According to DD-PBE0 on HSE06 geometries, Pt on Al's site in α-Al2O3 (space group R-3c) (charge 0, spin 1/2, about C1 symmetry, nucleus: Al with 6 O at 1.84 to 1.99 Å, 2.81 Å from the atom with the most spin) has an e²qQ/h of ²⁷Al of 1.77 MHz and a local spin population from Voronoi analysis of -0.003 electrons.
According to PBEsol on HSE06 geometries, a Li–Ge defect pair (Li_Al–Ge_Al) in wurtzite aluminum nitride (charge +1, spin 1, about C1 symmetry, nucleus: Al with 4 N at 1.87 to 1.89 Å, 1.89 Å from the atom with the most spin, mean of 2 alike) (remark: the ground state is unsure) has an e²qQ/h of ²⁷Al of 3.57 MHz and a local spin population from Voronoi analysis of 0.002 electrons.